DFT results

compound; space group; system; theory; remark; result
SrNiP₂O₇; P2₁/c, No. 14; -; r²SCAN+U; -; "shortest P–O distance 1.51 Å; shortest Ni–O distance 1.98 Å; shortest Sr–O distance 2.50 Å"
Rb₆Si₂O₇; P2₁/c, No. 14; -; r2SCAN; -; "root-mean-square displacement of Rb along one axis at 0 K 0.050 Å; root-mean-square displacement of Si along one axis at 0 K 0.045 Å; root-mean-square displacement of O along one axis at 0 K 0.068 Å"
VMoO₅ (vanadyl molybdate); P4/n, No. 85; calculated at 600 K; r²SCAN+U+rVV10; -; "lattice thermal conductivity along the a axis 3.7 W/m-K; κ_L,b 3.7 W/m-K; κ_lat (c axis) 1.8 W/m-K"
aluminogermanate sodalite Li₄Al₃Ge₃O₁₂Cl; -; -; r2SCAN; signs depend on the cell's orientation; linear electro-optic coefficient r41 -0.50 pm/V
NiPt₂O₆ (nickel platinum oxide); P3̄1m, No. 162; calculated at 600 K; r²SCAN+U; -; "median group velocity of heat-carrying phonons along the direction of highest thermal conductivity 1.9 km/s; median phonon lifetime (heat-carrying modes, κ_max direction) 9.5 ps"
intermetallic Fe₇Co; P4/mmm, No. 123; -; r2SCAN; -; "average second-order on-site IFC of Fe atoms 178 N/m; average second-order on-site IFC of Co atoms 184 N/m"
Mg₂Ge₂As₃P; C2, No. 5; calculated at 600 K; r2SCAN; -; "median phonon mean free path for heat conduction 79 nm; median group velocity of heat-carrying phonons 2.6 km/s; median lifetime of heat-carrying phonons 27 ps"
KMgSb (potassium magnesium antimonide); P4/nmm, No. 129; -; HSE06 + SOC; -; undoped Seebeck coefficient at 900 K -417 μV K⁻¹